First-principles data

Crystal; Space group; Case; Functional; Lattice parameter a [angstrom]; Lattice parameter b [angstrom]; Unit cell dimension c [angstrom]; Theoretical density [g/cc]; Average distance from each atom to its closest neighbor [angstrom]; Shortest Ta nearest-neighbour distance [angstrom]
TaNbS5 (tantalum niobium sulfide); Imma; at 1 gigapascals; DFT-PBE; 4.824; 9.462; 15.06; 4.194; 2.339; 2.221